Simulation summary

MgGa₂Te₄ (Pc, monoclinic); the study of doping limits (r2SCAN, against HSE06's band edges); p-type Fermi level limit above Ev: 0.58 eV; CBM energy minus n-type Fermi-level pinning energy: 0.79 eV; lower of the two doping limits, each measured into the gap from its band edge: 0.58 eV
TiRhSi (Pnma, orthorhombic), slab: large; r²SCAN; H₂O adsorption energy (r2SCAN): -1.01 eV; NH₃ adsorption energy (r2SCAN): -1.28 eV; ΔEad(H₂O) − ΔEad(NH₃) from DFT with r²SCAN: 0.27 eV
LaYGe₂ (Pmn2₁, orthorhombic); GGA-PBEsol; E_form: -0.9 eV/atom
Zr₆CuAu₂ (Fmmm, orthorhombic); r²SCAN; E_form: -0.3 eV/atom
(01-13)-oriented Ca₄Zn₂As₂Te₃ surface (P-3m1, trigonal); r2SCAN+rVV10; surface energy: 0.5 J/m²
(001)-oriented NaCa₁₂Sn₄SbTe₁₈ surface (P4mm, tetragonal); r²SCAN; surface energy: 0.3 J/m²
KGdCuWO6 (P1); HSE; atomic volume: 12 Å^3/atom
La₂CuGaO₆ (R-3, rhombohedral); r²SCAN; magnetic moment: 0.0 Bohr magnetons per atom
Tl₃PaF₈ (Pm-3m, cubic); PBE0; computed energy band gap: 5.3 eV
(101)-oriented L10 MnAl surface; r²SCAN; workfunction: 4.7 eV
(001)-oriented TaMo₇Ge₄Si₁₂ surface (P4/mmm, tetragonal); r²SCAN; surface energy: 1.5 J/m²
(0001)-oriented Ca₂Ir₅Ga₂ surface (R-3m, rhombohedral); r²SCAN; surface energy: 1.8 J/m²
KLiBa7Al12O24Te (R3m); r²SCAN; magnetic moment: 0.0 Bohr magnetons per atom
Zr19Te20 (R3m), (0001) surface; r²SCAN; surface energy: 0.1 J/m²
ordered Mg₀.₇₅Zn₀.₂₅In₂S₄ (P-4m2, tetragonal); r2SCAN+rVV10; Eb (hydrogenic donor): 47.2 meV; aB* of a hydrogen-like donor: 13.1 Å; total (electronic + ionic) dielectric constant ε0 for screening of a point charge: 11.6
BaLuAuSe₃ (Cmcm, orthorhombic); r²SCAN; density: 7.84 g/cm^3; energy relative to competing phases: 50 meV atom⁻¹; cohesive energy: 4.57 eV/atom
zinc blende CdTe; r2SCAN+rVV10, without spin-orbit coupling, over all directions; electron band mass: 0.10 m0 [measured: electron mass = 0.1 m_e (zincblende)]
TiAuAl2 (P4/mmm); r²SCAN; incompressibility: 137 GPa
Sc₃HfC₃ (Pm-3m, cubic); r2SCAN+rVV10; shear modulus G: 119 GPa; modulus of elasticity: 287 GPa
WNi₆Sn (Pmm2, orthorhombic); r²SCAN; r²SCAN adsorption energy of H: -0.78 eV; r²SCAN adsorption energy of Cl: -1.74 eV; E_ads(H) − E_ads(Cl) (r2SCAN): 0.97 eV
SrMgSbBr (R-3m); r2SCAN+rVV10; density: 4.10 g/cm^3; energy relative to competing phases: 23 meV atom⁻¹; cohesive energy: 3.48 eV/atom
Sr3Ga3Ge2NbO14 (P321); GGA-PBEsol; density: 5.01 g/cm^3; energy relative to competing phases: -13 meV atom⁻¹
RbNbTe₂ (P6₃/mmc, hexagonal); r2SCAN+rVV10; density: 6.17 g/cm^3; energy relative to competing phases: 83 meV atom⁻¹; cohesive energy: 3.91 eV/atom
ordered K₀.₅Li₀.₅Ni₃SbO₆ (C2/m, monoclinic); r2SCAN+U; computed smallest direct gap: 2.68 eV
ZnInGa₂AsS₄ (P1, triclinic), N_S center; r2SCAN+rVV10, against HSE06's band edges; EA − EV for N: 0.81 eV; depth of the defect's deepest level from the nearer band edge: 0.81 eV
chalcopyrite Ga₀.₅Al₀.₅P; r²SCAN; shear modulus G: 54 GPa; modulus of elasticity: 136 GPa
K₂Hf₄Sb₄ON (P4/mmm, tetragonal); r²SCAN; γ (most stable face and termination): 0.11 J/m²; WF of the most easily formed facet in its most stable termination: 1.41 eV
YCo₃ (R-3m, rhombohedral); r²SCAN; density: 7.51 g/cm^3; energy relative to competing phases: 42 meV atom⁻¹; cohesive energy: 4.66 eV/atom; DOS at the Fermi level: 0.88 per eV per atom
SrGd₁₁Cu₃ZrO₂₄ (P1, triclinic); HSE (remark: the magnetic order is undecided); magnetic moment: 0.2 Bohr magnetons per atom
Ca₄CdO₅ (C2/m, monoclinic); r²SCAN; density: 4.31 g/cm^3; energy relative to competing phases: 0 meV atom⁻¹; cohesive energy: 5.20 eV/atom
NdAlO₃ (Cmcm, orthorhombic); r²SCAN; density: 5.15 g/cm^3; energy relative to competing phases: 66 meV atom⁻¹ [measured: NdAlO3 (R-3c): density = 7030 kg/m³]
Ge3Si (P3m1), (11-21) surface; r2SCAN+rVV10 (remark: may be polar); surface energy: 1.4 J/m²